Simulation summary

r²SCAN+rVV10 run on OH/H-terminated Si(100)-(2×1) (one of each per dimer, all OH on the same side of the dimer row), reaction O-H* + ZrCl4 → O-ZrCl3* + HCl (first ligand exchange), 1.18 nm² cell (remark: its k-points omit Γ, so the gap may be too wide) finished: E_LUMO − E_vac of the slab after reaction, with any gaseous byproduct removed = -4.43 eV
PBEsol ΔSCF on r²SCAN+rVV10 geometries run on (2×2)-O/Ru(0001) (0.25 ML, hcp hollow), surface Ru atom (bonded to O and 9 Ru, and to C of the adsorbate; 1.0 Å below the adsorbate-free surface's top heavy atom; one of 2 alike) beside intact adsorbed RuCpEt(CO)2, coverage 0.99 per nm² (remark: its lab check passed, but had no case like this; at best metastable, as a reacted form is lower) finished: Ru 3d5/2 core-level binding energy (CLBE, Fermi-level reference, aligned to one measured peak) = 280.14 eV, XPS chemical shift of Ru 3d5/2 from the substrate component = 0.14 eV
r2SCAN run on a-InGaZnO (In:Ga:Zn = 1:1:2), O atom (bonded to 1 In and 3 Zn; to 1 In, 1 Ga and 2 Zn without the defect; 2.35 Å from the defect) at an O vacancy (charge +2; the missing O was bonded to 1 In, 1 Ga and 2 Zn; nearest metals Zn at 1.8 Å, In at 2.3 Å, Zn at 2.5 Å, Zn at 3.0 Å and Ga at 3.1 Å) (remark: such values missed their lab check; a learned potential made the glass; includes a lasting rearrangement of the glass) finished: electric quadrupole coupling constant C_Q of the O-17 nucleus = -2.82 MHz, η_Q = 0.33
RPBE ΔSCF on r²SCAN+rVV10 geometries run on bare Rh(111), C atom (bonded to H, 2 C and Zr; one of 5 alike) of intact adsorbed ZrCp(NMe2)3, coverage 1.01 per nm² (remark: not checked against measurements; the hole is probably overscreened in this small cell; a charge-transfer final state, so the main line may lie higher) finished: core-level C 1s binding-energy shift (relative to C bonded to H, 2 C and Zr in gaseous ZrCp(NMe2)3, after adding the adsorbate-free surface's work function) = 0.15 eV
PBEsol ΔSCF on r²SCAN+rVV10 geometries run on amorphous SiO2 with 4.1 OH per nm², N atom (in C16H41HfN4; bonded to 2 C and Hf; N-C 1.46 Å, N-Hf 2.01 Å) of reacted Hf(NEt2)4 (turned into C16H41HfN4 (with H from the slab, on O)), coverage 0.34 per nm² (remark: its lab check passed, but had no case like this; one small patch, and a learned potential made the glass; the surface is metastable, as it has a lower form; other products may be lower) finished: N 1s core ionization energy (relative to the vacuum level of the surface with no adsorbate, calibrated using one experimental peak) = 403.02 eV
r²SCAN with spin–orbit coupling + Boltzmann transport with a constant mean free path run on TiOsP in No. 189, r2SCAN structure (remark: the same calculation in r2SCAN missed its lab check; so anisotropic that a polycrystal's value can lie far from the mean) finished: single-band carrier concentration at 295 K from the absolute value of the mean R_H = 2.49 ×10²² cm⁻³, μ_H(295 K) per nm of mean free path = 1.43 cm²/(V s)
r2SCAN run on InGaZnO4 in the amorphous phase, Ga atom (bonded to 4 O at 1.86 to 1.93 Å), defect-free, quenched sample 4 (remark: such values missed their lab check; a learned potential made the glass) finished: NQCC C_Q for Ga-71 = 14.6 MHz, η_Q = 0.67
HSE06 on r²SCAN geometries run on a-InGaZnO (In:Ga:Zn = 3:2:1), Zn atom (neighbours O at 1.94, 1.99, 2.03 and 2.03 Å; nearest metal Ga at 3.02 Å; 2.9 Å from the defect) at an O vacancy (charge +2; the missing O was bonded to 3 In and 1 Ga; nearest metals Ga at 2.1 Å, In at 2.3 Å, In at 2.4 Å, In at 2.8 Å and Zn at 2.9 Å) (remark: such values missed their lab check; a learned potential made the glass; includes a lasting rearrangement of the glass) finished: QCC C_Q for Zn-67 = 21.6 MHz, η_Q = 0.67
PBE0-D3(BJ)//ωB97X-D3(BJ) run on gas-phase ion-pair formation e⁻ + GeMe2Br → GeMe2⁺ + Br⁻ + e⁻ (remark: not checked against measurements) finished: E_th (thermochemical, 0 K) = 7.18 eV
transition-state theory on r²SCAN-D4//PBE0-D3(BJ) run on gas-phase reaction SiH3(NiPr2) + HF → SiH2F(NiPr2) + H2 (remark: not checked against measurements; the barrier from the reactants' complex may be much higher) finished: log10(k_obs/s⁻¹) under pseudo-first-order conditions, 100 Pa co-reactant, 200 °C = -7.0, log10(k_obs/s⁻¹) under pseudo-first-order conditions, 100 Pa co-reactant, 300 °C = -5.4, log10(k_obs/s⁻¹) under pseudo-first-order conditions, 100 Pa co-reactant, 400 °C = -4.2
transition-state theory on optB88-vdW//r²SCAN+rVV10 run on clean TiN(100) surface, reaction [C5H7O2]* + MoF6 → F* + [C5H7O2]MoF5* at a full inhibitor layer of acetylacetone (enol) (bound by Hacac → C5H7O2* + ½ H2; 3.4 per nm²), 1.78 nm² cell, gas at 10 Pa (remark: not checked against measurements; each molecule is taken to wait as the bound ion; from a constrained structure, not a true saddle; its electronic state is in doubt; the adsorbed precursor is ionized, so this holds only at about one per cell; the final products' energy is unknown; with estimated vibrations) finished: log10(r_net / s⁻¹) per site at 250 °C, competing reactions neglected = -18.7, log10(r_net / s⁻¹) per site at 400 °C, competing reactions neglected = -11.9, log10(r_net / s⁻¹) per site at 550 °C, competing reactions neglected = -7.9
optB88-vdW//rev-vdW-DF2 run on palladium(II) fluoride (PdF2) in No. 61 (remark: not checked against measurements; counts from a falsely ferromagnetic state of an element; open d shells are described poorly without a U) finished: formation energy from the elements = -1.2 eV atom⁻¹; vs expt.: PdF2 (phase not stated): formation enthalpy = -112 kcal/mol (298 K)
PBE0-D3(BJ) run on gaseous V(iBu)Cl3 finished: permanent dipole moment = 3.93 D, ε_HOMO = -7.46 eV, calculated HOMO–LUMO gap = 3.76 eV, ZPE correction to the electronic energy = 328.3 kJ mol⁻¹, standard absolute molar entropy, 298 K = 456 J/(mol K), strongest infrared absorption peak, harmonic wavenumber = 465 cm^-1
HSE06 on r²SCAN geometries run on a-InGaZnO (In:Ga:Zn = 1:3:2), In atom (bonded to 6 O; 3.20 Å from the defect) at interstitial H (charge -1; as H on metal; nearest metals Zn at 1.8 Å, In at 1.9 Å, Ga at 2.7 Å, In at 3.2 Å and Ga at 3.2 Å) (remark: such values missed their lab check, which had only other elements; a learned potential made the glass; usually not the lowest form at this charge) finished: nuclear quadrupole interaction constant C_Q(¹¹⁵In) = -256 MHz
harmonic transition-state theory on RPBE//rev-vdW-DF2 run on the reaction BHBr2* → BHBr* + Br* on Mo(110) (remark: the saddle is mainly another motion than the bond's breaking) finished: log10(k_f/s⁻¹) at 200 °C = 12.0, log10(k_f/s⁻¹) at 300 °C = 12.0, log10(k_f/s⁻¹) at 400 °C = 12.1, log10 of the reverse rate constant in s⁻¹ at 300 °C, per site at unit coverages = 1.8, log10 of the reactive sticking probability at 300 °C = 0.0
rev-vdW-DF2 run on dissociation of adsorbed CH3CH(CH3)NH into CH3CH(CH3)N* and H* on Si-terminated CoSi2(111) (remark: not checked against measurements) finished: ΔE_rxn (species adsorbed separately) = 0.75 eV
r2SCAN run on interstitial Sb in porous organosilicate glass (SiCOH) (methyl:Si ratio 2:3), charge -1, mean over cells' lowest sites (remark: this method missed its lab check; the glass is a bond-switching model) finished: shortest interatomic distance from Sb = 2.21 angstrom
PBE0-D3(BJ) run on the gas-phase reaction AlBr3 + HF → AlFBr2 + HBr finished: transition-state imaginary wavenumber (magnitude) = 562 cm^-1, length of the F-H bond being cleaved at the first-order saddle point = 1.299 angstrom, length of the Al-Br bond being cleaved at the first-order saddle point = 2.500 angstrom, Br-H distance of the forming bond at the TS = 1.605 angstrom, Al-F distance of the forming bond at the TS = 1.763 angstrom
DLPNO-CCSD(T)/CBS//B3LYP-D4 plus ωB97M-V/SMD solvation run on transformation of Zr(OH)3(OHf(OH)3) into HfF(OH)3 and Zr(OH)4 by reaction with HF under aqueous conditions, undissociated molecules at 1 mol/L in pure water, no explicit solvent (remark: checked against only a few measurements; the continuum hydrates HF too weakly) finished: free-energy change ΔG from reactants to products at 25 °C = -41.0 kJ mol⁻¹
r²SCAN+rVV10 with HSE06 band edges run on In4AsP3 in No. 215, W interstitial (W_i), an ordered alloy, in the growth that favours it most, with chemical potentials relative to the elements of -0.17 eV for W (remark: a lower state may be missing; the defect may not keep this charge in a larger cell; an unsure finite-size correction; not checked against measurements) finished: defect formation energy ΔH_D,q (q = +5, E_F = E_V) = 3.48 eV
LAK run on Co2Si-type dinickel germanide, r2SCAN structure, axes b < a < c finished: ballistic conductance per unit area across the (111) plane = 0.622 ×10¹⁵ S/m²
scalar-relativistic LDA run on neutral Ge atom interacting with a neutral Tc atom in vacuum, lowest electronic state found, classical scattering by the repulsive part of the potential, by centre-of-mass energy (remark: not checked against measurements) finished: transport cross-section σ_tr at E = 100 eV = 4.27 Å², transport cross-section σ_tr at E = 300 eV = 2.70 Å², transport cross-section σ_tr at E = 1000 eV = 1.46 Å², transport cross-section σ_tr at E = 3000 eV = 0.795 Å²
r2SCAN run on Mn_Sc at the Σ5 (310)[001] STGB in L1₂ Al3Sc, most stable site, one solute atom per 1.06 nm² finished: closest Mn-Al separation at the solute atom = 2.76 angstrom, closest Mn-Sc separation at the solute atom = 3.45 angstrom, atomic magnetic moment of the Mn solute, Hirshfeld partitioning = 3.52 μ_B, V_Vor(Mn solute) = 17.0 Å3
r²SCAN with HSE06 band edges run on yttrium aluminum garnet (YAG), Ti replacing Al (Ti_Al), on the 16a site with 6 O neighbours at a mean 1.92 Å (remark: this method missed its lab check) finished: upper limit of the stable charge-state range = 1 e
r²SCAN+rVV10 run on hydrogenated amorphous silicon carbide (SiC:H) with 42% H (modelled as Si40C44H60), reaction Si-H + H2 → Si-H + H2 of one molecule with one Si-H bond, at one 1.48 Å bond picked as typical, with the attacked Si bonded to H at 1.48, C at 1.84, C at 1.88 and C at 1.95 Å, and the leaving H to 1 Si, at the transition state (remark: the glass is a bond-switching model; other bonds change too) finished: Bader charge on the attacked Si atom = 2.74 e, Bader charge on the leaving H atom = -0.33 e, Bader charge of the molecule's attacking hydrogen = -0.53 e, Bader charge q(H) of the transferred atom = 0.06 e
B2GP-PLYP-D3(BJ)//ωB97X-D3(BJ) run on gaseous HfO, name: hafnium monoxide (remark: not checked against measurements; includes a large, rough spin-orbit shift) finished: EA_vert = 0.37 eV, adiabatic EA = 0.46 eV, first VDE of the corresponding monoanion = 0.52 eV
r²SCAN ΔSCF on HSE06 geometries run on HfO2 (monoclinic, (001) orientation) on SiO2 (amorphous), O atom (bonded to 1 Si at 1.62 Å and 2 Hf at 2.12 to 2.23 Å; at the interface) in a stack (remark: atoms' shifts narrowly missed their lab check; one small model of the interface) finished: ΔE_B(O 1s) relative to the average inside monoclinic HfO2 = 0.62 eV
PBEsol run on AlN, layered hexagonal, buckling suppressed by constraint, Sc dopant on 8.33% of cation sites, clamped to the wurtzite phase's (0001) plane at +2% biaxial strain, one quasi-random Al44Sc4N48 cell (remark: not checked against measurements) finished: a = 3.213 angstrom, unit-cell parameter c = 4.320 angstrom
PBEsol (partly with r²SCAN force constants) + T-matrix and Boltzmann transport run on wurtzite gallium nitride, As replacing N (As_N), neutral, 1e20 defects/cm³, averaged over directions (remark: the same calculation in r2SCAN missed its lab check) finished: κ_lat at 300 K with the defects modeled as pure mass disorder = 161 W/m·K, LTC at 300 K with the defect modelled solely by changes in interatomic force constants = 143 W/m·K
PBEsol on HSE06 geometries run on monoclinic HfO2 in P21/c, Si on Hf's site next to a vacancy of Hf, charge -3, spin 1/2, about C1 symmetry, nucleus: Hf with 7 O at 2.04 to 2.24 Å, 2.21 Å from the atom with the most spin (remark: the isotropic part lacks core polarization) finished: isotropic hyperfine coupling constant of ¹⁷⁷Hf = -16.2 MHz, ¹⁷⁷Hf anisotropic hyperfine parameter b (A∥ = a + 2b) = -0.43 MHz
r2SCAN run on Ga2O3 in the amorphous phase, Ga atom (bonded to 4 O; 3.54 Å from the defect) at an O vacancy holding two H (charge +2; as one H on metal and a hydroxyl; the missing O was bonded to 3 Ga; nearest metals Ga at 1.8 Å, Ga at 1.9 Å, Ga at 2.4 Å, Ga at 3.1 Å and Ga at 3.5 Å) (remark: not checked against measurements; a learned potential made the glass; without the cell's charged background, about 0.2 eV higher per unit of positive charge; with the core hole its sign may differ) finished: initial-state Ga 1s core-level shift (CLS) from the mean Ga binding energy in the defect-free film = 0.35 eV, initial-state contribution to the Ga 1s binding energy shift, referenced to the same atom with no defect present = -0.02 eV
scalar-relativistic CCSD(T) run on neutral B atom interacting with a neutral Cl atom in vacuum, lowest electronic state found, relative to the separate atoms (remark: not checked against measurements) finished: energy relative to the separated atoms at R = 0.7 Å = 102.4 eV, energy relative to the separated atoms at R = 0.8 Å = 64.58 eV, energy relative to the separated atoms at R = 0.9 Å = 38.14 eV, energy relative to the separated atoms at R = 1 Å = 20.77 eV, energy relative to the separated atoms at R = 1.1 Å = 9.816 eV, energy relative to the separated atoms at R = 1.2 Å = 3.102 eV